crystal  case  functional  remark  ligand uptake energy (negative = exothermic) [eV]
m-HfO2(-111) fluorinated to 18.3 F per nm²  reaction Hf(acac)3* + F* + Sn(acac)2(g) → Hf(acac)4* + SnF(acac)(g) at a top Hf atom (originally bonded to 6 F; already out on the surface, 6.3 Å from its lattice site), on a reconstructed surface, cell area 1.31 nm²  r2SCAN+rVV10  not checked against measurements; a state may be metastable; crowded by its periodic images; the surface has many rebuilt forms, and lower ones may exist; the surface is metastable, as it has a lower form  0.47
NiF2(110)  reaction Ni(NMe2)* + F* + HNMe2(g) → Ni(NMe2)2* + HF(g) at a top Ni atom (originally bonded to 5 F), 1.20 nm² cell  HSE06-D3(BJ)//r2SCAN+rVV10  not checked against measurements  1.42
fluorinated bixbyite Y2O3(111) with 3.1 F/nm²  reaction Y* + F* + HI(g) → YI* + HF(g) at a top Y atom (originally bonded to 3 O and 3 F), in-plane supercell area: 1.94 nm2  rev-vdW-DF2//r2SCAN+rVV10  not checked against measurements; a state may be metastable  0.17
a-HfOF2  reaction Hf(acac)3* + F* + Hacac(g) → Hf(acac)4* + HF(g) at a top Hf atom (originally bonded to 6 F), in-plane supercell area: 1.39 nm2  r2SCAN+rVV10  not checked against measurements; a state may be metastable; crowded by its periodic images; one site of one small amorphous model  0.68
α-AlF3(01-12) at its fivefold site  reaction Al(SCH3)2* + F* + CH3SH(g) → Al(SCH3)3* + HF(g) at a top Al atom (originally bonded to 5 F), 1.92 nm² cell  ωB97M-V//r2SCAN+rVV10  not checked against measurements; a state may be metastable  2.05
CuCl(110)  reaction Cu* + THF(g) → Cu(THF)* at a top Cu atom (originally bonded to 3 Cl), 1.60 nm² cell  rev-vdW-DF2//r2SCAN+rVV10  not checked against measurements; the whole slab distorted, so it may not be the real surface  -0.67
CoF2(110) facet  reaction Co(hfac)* + F* + Hhfac(g) → Co(hfac)2* + HF(g) at a top Co atom (originally bonded to 5 F), in-plane supercell area: 1.25 nm2  r2SCAN+rVV10  not checked against measurements  0.17
F-covered GaN(0001) having three F atoms for each four uppermost Ga  reaction Ga(NMe2)2* + F* + HNMe2(g) → Ga(NMe2)3* + HF(g) at a top Ga atom (originally bonded to 3 N and 3 F), in-plane supercell area: 1.40 nm2  ωB97M-V//r2SCAN+rVV10  not checked against measurements; a state may be metastable; includes a rearrangement of the surface; the polar slab has an unscreened field  1.63
fluorinated anatase TiO2(101) (10.3 F nm⁻²)  reaction Ti(NH3)* + NH3(g) → Ti(NH3)2* at a top Ti atom (originally bonded to 4 O and 2 F), in-plane supercell area: 1.16 nm2  rev-vdW-DF2//r2SCAN+rVV10  not checked against measurements; a state may be metastable  -0.69
CoCl2(10-14) facet  reaction Co(N2H4)* + N2H4(g) → Co(N2H4)2* at a top Co atom (originally bonded to 5 Cl), in-plane supercell area: 1.49 nm2  rev-vdW-DF2//r2SCAN+rVV10  not checked against measurements; its electronic state is in doubt  -1.58
LaF3(0001)  reaction La(NH2)2* + F* + NH3(g) → La(NH2)3* + HF(g) at a top La atom (originally bonded to 9 F), 1.33 nm² cell  ωB97M-V//r2SCAN+rVV10  not checked against measurements; a state may be metastable  1.77
HfF4(100) facet  reaction Hf* + F* + H2O(g) → Hf(OH)* + HF(g) at a top Hf atom (originally bonded to 6 F), in-plane supercell area: 1.52 nm2  r2SCAN+rVV10  not checked against measurements  0.19
YF3(010) with one added YF3 unit  reaction Y(hfac)* + F* + Hhfac(g) → Y(hfac)2* + HF(g) at the added Y atom (originally bonded to 6 F), in-plane supercell area: 1.66 nm2  rev-vdW-DF2//r2SCAN+rVV10  not checked against measurements  0.02
HfF4(100) with one added HfF4 unit  reaction Hf(NMe2)* + F* + Ga(NMe2)3(g) → Hf(NMe2)2* + GaF(NMe2)2(g) at the added Hf atom (originally bonded to 6 F), in-plane supercell area: 1.52 nm2  ωB97M-V//r2SCAN+rVV10  not checked against measurements  0.37
MnCl2(10-14) facet  reaction Mn(Me2amd)* + Cl* + H(Me2amd)(g) → Mn(Me2amd)2* + HCl(g) (Me2amd = N,N'-dimethylacetamidinate) at a top Mn atom (originally bonded to 5 Cl), in-plane supercell area: 1.58 nm2  r2SCAN+rVV10  not checked against measurements  0.55
CaF2(111) facet  reaction Ca(C2H5)* + F* + Zn(C2H5)2(g) → Ca(C2H5)2* + ZnF(C2H5)(g) at a top Ca atom (originally bonded to 7 F), in-plane supercell area: 1.52 nm2  HSE06-D3(BJ)//r2SCAN+rVV10  not checked against measurements  1.97